Calculated properties

1. F atom elimination from CHF2CN upon gas-phase electron capture to leave the CHFCN⁻ anion, parent molecule: difluoroacetonitrile: B2GP-PLYP-D3(BJ)//ωB97X-D3(BJ) (remark: not checked against measurements) 0 K thermochemical limit for the reaction 2.95 eV
2. gas-phase dissociative ionization e⁻ + GeH(OMe)2 → GeH(OMe)⁺ + OCH3 + 2 e⁻: B2GP-PLYP-D3(BJ)//ωB97X-D3(BJ) (remark: not checked against measurements) 0 K thermochemical limit for the reaction 10.88 eV
3. substitutional Au on the Cu site in amorphous Cu50Ta50, mean over sites: RPBE on r2SCAN geometries (remark: the same calculation in r2SCAN missed its lab check; a learned potential made the glass; only 2 sites gave a value; sites were chosen for an easy hop of the host's atom) excess activation energy of vacancy-mediated hopping over Cu's own (hop barrier difference less vacancy binding) -0.27 eV
4. the gas-phase dissociative ionization e⁻ + SnMe(OH)3 → SnMe(OH)2⁺ + OH + 2 e⁻: CCSD(T)//ωB97X-D3(BJ) (remark: not checked against measurements) 0 K thermochemical limit for the reaction 11.24 eV